DFT results

PbSn3(SO4)4F8 [P1]
functional: r2SCAN+rVV10
average electron effective mass: 1.03 m_0

MgCo4ZnB4 [P2/c, No. 13]
functional: r2SCAN
G: 88 GPa
Young's modulus E: 219 GPa

RbAuCl4 (31-1) [C2/c, No. 15]
functional: r2SCAN+rVV10
specific surface energy: 0.23 J/m²

Ta3B2 (001) [P4/mbm, No. 127]
functional: r2SCAN
specific surface energy: 3.84 J/m²

Zr25Te48 [P3]
functional: r2SCAN
G: 21 GPa
Young's modulus E: 50 GPa

SrLaScZrO6 [Pc, No. 7]
functional: r2SCAN, of the electrons alone, at long wavelengths
birefringence: 0.022
RI: 2.101

Ni5Ge4Si [P21/c]
functional: r2SCAN
E_f: -0.30 eV per atom

CaAl2SiO6 [C2, No. 5]
functional: r2SCAN
E_f: -3.29 eV per atom
expt.: CaAl2SiO6 (pyroxene, C2/c): formation enthalpy = -3.4132 eV/atom (298 K)